According to r2SCAN, the CuAuSr2 (010) surface [P2_1/m, no. 11] (8.9 Å film) has a work function of 2.74 eV. At the BEEF-vdW level, the PdNb2 (101) surface [I4/mcm, no. 140] (6.0 Å film) shows a work function of 4.40 eV. According to r2SCAN, the Al3RhNb2 (10-10) surface [P6_3/mmc, no. 194] (13.5 Å film) has a work function of 3.92 eV. At the LDA level, the Zn2Au2YMg (11-20) surface [P-3m1, no. 164] (6.7 Å film) shows a work function of 3.76 eV. At the HSE06 level, the Ga4NAs2Sb (100) surface [I-42m, no. 121] (5.5 Å film) shows a work function of 4.76 eV. According to PBEsol, the RuV2 (0001) surface [P-3m1, no. 164] (13.3 Å film) has a work function of 4.03 eV. According to HSE06+D3(BJ), a freestanding sheet of V2ZrTe6 [C2/m, no. 12] (2 layers) (remark: doubtful: the k-mesh, or the interpolation on it, may be too coarse) has a work function of 5.51 eV. At the LDA level, the In8Zn (110) surface [I4/mmm, no. 139] (14.0 Å film) shows a work function of 4.20 eV.